DFT (LDA) run on 1T-PdTe2, Cd atom occupying a Pd lattice site (CdPd), 16.7% Cd finished: density of states within about 0.4 eV of the Fermi level = 0.509 states/eV per atom